DFT results

With DFT-r2SCAN, we obtain for Ba3Sn2O7 in I4/mmm a donor level depth EC − ED (hydrogenic model) of 24.8 meV, a hydrogenic donor radius of 16.9 Å and a static dielectric constant for point-charge screening of 17.1.
Calculations on a BiTeSe(201̄) slab in #12 with r2SCAN+rVV10 yield an E_vac − E_VBM of 5.13 eV.
With DFT-r2SCAN, we obtain for a BaSrZrSnO₆(211) slab in #216 a surface energy per unit area of 1.50 J/m².
Calculations on In₂SbP in #122 with HSE06 with spin-orbit coupling where it matters, at 300 K yield a HSE06 hole DOS mass of 0.33 m₀.
With an estimate of Ce³⁺'s light (r2SCAN+U ΔSCF and a learned potential's force constants), we obtain for Ba₂Ca₂(PO₄)₂(SeO₃) in #14 (site: Ba2) (remark: in a strongly distorted host) a Ce(III) luminescence Stokes shift (est.) of 0.26 eV and an estimated spectral width of each of the two luminescence bands of trivalent cerium at room temperature of 200 meV.
Calculations on ZrCoGa₅ in #123 with r2SCAN+rVV10 yield an E_f of -0.43 eV/atom.
With DFT-HSE06, we obtain for Ba₁₅FeP₄₈ in #1 a calculated Eg of 1.59 eV.
Calculations on ScIrGe in #62 with r2SCAN+rVV10 yield a D_calc of 10.37 g/cm³, a formation energy with respect to competing phases of -66 meV atom⁻¹, a cohesive energy of 6.31 eV/atom and a DOS at the Fermi level of 0.24 per eV per atom.
Calculations on RhGa₅ in #140 with DFT-r2SCAN yield a shear modulus μ of 32 GPa and a Young modulus of 87 GPa.
Calculations on Ba₂TaN₃ in #15 with DFT-HSE06 yield a calculated smallest valence-to-conduction band separation at the same k-point of 2.99 eV.
With r2SCAN+rVV10, we obtain for a MgAu₂Ga(213̄0) slab in #194 a surface energy per unit area of 1.28 J/m².
Calculations on La₃₂SiN₃₁ in #221 with DFT-r2SCAN yield a D_calc of 6.72 g/cm³, a formation energy with respect to competing phases of 59 meV atom⁻¹, a cohesive energy of 5.81 eV/atom and a DOS at the Fermi level of 0.17 per eV per atom.
Calculations on the (010) surface of Ba8Sr7Bi8In8RhO48 in P1 with DFT-r2SCAN yield a surface energy per unit area of 0.94 J/m².
With r2SCANh, we obtain for TlBa₁₆Cu₁₅O₂₄ in #8 a calculated energy gap including spin-orbit interaction of 2.60 eV, a D_calc of 5.21 g/cm³ and a formation energy with respect to competing phases of 38 meV atom⁻¹.
With the study of a defect (r2SCAN+rVV10, against HSE06's band edges, with one trapped carrier's self-interaction removed), we obtain for substitutional Tl on the Mg site (Tl_{Mg}) in Mg₃HgTe₄ in #215 a formation energy of the defect with the Fermi level at mid-gap, under growth conditions that favour it of 0.49 eV.
With DFT-HSE06, we obtain for K2SnS2 in P21/c a calculated Eg of 1.90 eV.
With DFT-r2SCAN, we obtain for Li₄Pd₃Ga in #160 a D_calc of 6.40 g/cm³, a formation energy with respect to competing phases of 9 meV atom⁻¹, a cohesive energy of 3.17 eV/atom and a DOS at the Fermi level of 0.31 per eV per atom.
Calculations on a SrIrP(211) slab in #198 with DFT-r2SCAN yield a surface energy per unit area of 1.25 J/m².
With DFT-r2SCAN, we obtain for V5S4 in I4/m a calculated Eg of 0.00 eV.
With BEEF-vdW, on RPBE's structures, we obtain for a TiPdSi(210) slab in #62 an energy of adsorption Ead of hydrogen at the BEEF-vdW level of -0.33 eV, an energy of adsorption Ead of sulfur at the BEEF-vdW level of -2.17 eV and an E_ads(H) − E_ads(S) (BEEF-vdW) of 1.84 eV.
Calculations on a CN(0001) slab in #166 with DFT-r2SCAN yield a surface energy per unit area of 0.06 J/m².
With r2SCAN+rVV10, we obtain for SrCa₃Ni in #2 a mean energy for a set of vacant lattice sites of 1.04 eV.
Calculations on wurtz-stannite Cu₂HgSiS₄ with DD-RSH-CAM with spin-orbit coupling yield a calculated Eg^dir − Eg (DD-RSH-CAM) of 0.02 eV.
Calculations on BaMg₄Ge₂ in #136 with DFT-PBEsol yield a shear modulus μ of 30 GPa and a Young modulus of 74 GPa.